DFT results

Task: estimate the HSE06-D3(BJ)//r2SCAN+rVV10 result for the reaction Hf(Me2amd)2* + F* + H(Me2amd)(g) → Hf(Me2amd)3* + HF(g) (Me2amd = N,N'-dimethylacetamidinate) at a top Hf atom (originally bonded to 6 F; already out on the surface, 6.3 Å from its lattice site) on fluorinated m-HfO<sub>2</sub>(-111), F areal density 18.3 × 10¹⁴ cm⁻² (in a rebuilt form of the surface, 1.31 nm² cell) (remark: not checked against measurements; includes a rearrangement of the surface; the surface has many rebuilt forms, and lower ones may exist; the surface is metastable, as it has a lower form).
Answer: ΔE of ligand uptake 0.51 eV

Q: What does rev-vdW-DF2 with HSE06 band edges give for substitutional Be on the Ga site (Be<sub>Ga</sub>) in cubic gallium antimonide (with the pure elements as reservoirs) (remark: an unsure finite-size correction; not checked against measurements)?
A: The formation energy ΔE<sub>f</sub> with the Fermi level at the center of the bandgap is 0.18 eV and the ground-state defect charge for E<sub>F</sub> − E<sub>V</sub> = E<sub>g</sub>/2 is -1 e.